the gas-phase reaction Sc(N(CH3)2)3 → Sc(N(CH3)2)2(CH3N) + CH3 was studied in r²SCAN+rVV10//PBE0-D3(BJ) (remark: not checked against measurements), where its ΔH_rxn at 298 K equals 303.7 kJ/mol.

the gas-phase reaction MoOF4 + Si(OSiH3)3 → MoOF3 + SiF(OSiH3)3 (second reactant: a molecular model of an E′ centre, which is a threefold Si with an unpaired electron; surface modeled: silica) was studied in PBE0-D3(BJ)//ωB97X-D3(BJ) (remark: not checked against measurements), where its heat of reaction ΔH at 298 K equals -243.1 kJ/mol.

the gas-phase reaction PH2(nPr) → PH3 + propene was studied in ωB97M-V//PBE0-D3(BJ) (remark: not checked against measurements), where its heat of reaction at 298 K (ΔH, negative if exothermic) equals 89.7 kJ/mol, its Gibbs free energy of reaction at 298 K and 1 bar equals 43 kJ/mol, its Gibbs free energy of reaction at 500 K and 1 bar equals 12 kJ/mol and its Gibbs free energy of reaction at 700 K and 1 bar equals -20 kJ/mol.

the gas-phase reaction Ti(tBu)(NMe2)3 → TiH(NMe2)3 + Me2C=CH2 was studied in r²SCAN-D4//PBE0-D3(BJ) (remark: not checked against measurements), where its heat of reaction at 298 K (ΔH, negative if exothermic) equals 93.3 kJ/mol.